{"formula": "B₂CS₃Zr₆", "sg": "P1̄", "case": "neutral vacancy on the sulfur sublattice (site 1 of 2), 36-atom host supercell", "xc": "DFT (PBEsol)", "N(E) within ~0.4 eV of EF [states/eV per atom]": 0.338}
{"formula": "Al₈FeOs₂Ru", "sg": "Pm", "xc": "HISS", "N(E) within ~0.4 eV of EF [states/eV per atom]": 0.147, "spin polarization near the Fermi level [%]": 12.06, "maximum site-projected spin moment [Bohr magnetons]": 2.696}
{"formula": "HfS₂Se₂Ta", "sg": "P3̄m1", "case": "selenium-site chlorine, site fraction 1/8", "xc": "rVV10", "N(E) within ~0.4 eV of EF [states/eV per atom]": 0.341}
{"formula": "NiPtTiZn", "sg": "I4̄m2", "case": "neutral vacancy on the zinc sublattice, 32-atom host supercell", "xc": "HSE06 hybrid DFT", "remark": "doubtful: the average over energy may be far from the value at the Fermi level itself, and can even change the other way", "N(E) within ~0.4 eV of EF [states/eV per atom]": 0.267}
{"formula": "YPd3S4", "sg": "Pm-3n", "case": "Br substituting for S, 1 in 16", "xc": "r2SCAN meta-GGA", "N(E) within ~0.4 eV of EF [states/eV per atom]": 0.285}
{"formula": "Ba2Nb5O9", "sg": "P4/mmm", "case": "Hf substituting for Nb (4-fold site), 20% Hf", "xc": "AM05", "N(E) within ~0.4 eV of EF [states/eV per atom]": 0.272}
{"formula": "Pt₅S₂Se₃Te₅", "sg": "P3m1", "case": "neutral vacancy on the selenium sublattice (site 2 of 3), 60-atom host supercell", "xc": "rVV10", "N(E) within ~0.4 eV of EF [states/eV per atom]": 0.359}
{"formula": "Ta5Ti2C7", "sg": "R-3m", "case": "Zr substituting for Ti, 25% Zr", "xc": "BEEF-vdW", "N(E) within ~0.4 eV of EF [states/eV per atom]": 0.300}